{"compound": "tetragonal As1 Cs2 Mg2 Sb1", "space_group": "P4mm", "method": "r²SCAN+rVV10", "basal-plane hole effective mass [m_e]": 0.47, "hole effective mass along [001] [m_e]": 4.0}
{"compound": "Hg2SnF8", "space_group": "C2/m", "method": "DFT (r2SCAN)", "hole effective mass along [001] [m_e]": 1.1}
{"compound": "trigonal As1 Cs1 O8 V2", "space_group": "P-3", "method": "DFT (r2SCAN)", "basal-plane hole effective mass [m_e]": 14, "hole effective mass along [001] [m_e]": 10}
{"compound": "orthorhombic Cs1 Li1 O1", "space_group": "Cmce", "method": "r²SCAN+rVV10", "b-axis hole effective mass [m_e]": 3.0, "hole effective mass along [001] [m_e]": 3.1, "hole effective mass along a [m_e]": 17}
{"compound": "monoclinic H5 La1 Pu1", "space_group": "Cc", "method": "DFT (r2SCAN)", "effective hole mass along a direction 14° from the a axis [m_e]": 3.2, "b-axis hole effective mass [m_e]": 3.9, "hole effective mass at 14° from the c* axis [m_e]": 9.6}
{"compound": "monoclinic At1 Cd1 Te1", "space_group": "C2/m", "method": "r²SCAN+rVV10", "b-axis hole effective mass [m_e]": 0.25, "hole mass 13° off [101] [m_e]": 1.1, "hole mass 15° off [10−1] [m_e]": 6.2}
{"compound": "rhombohedral Cl1 Hg1 Li1 S1", "space_group": "R3m", "method": "r²SCAN+rVV10", "basal-plane hole effective mass [m_e]": 0.37, "hole effective mass along [001] [m_e]": 29}
{"compound": "trigonal Cl6 In1 Na1 Sr1", "space_group": "P-31c", "method": "r²SCAN+rVV10", "basal-plane hole effective mass [m_e]": 13, "hole effective mass along [001] [m_e]": 1.6}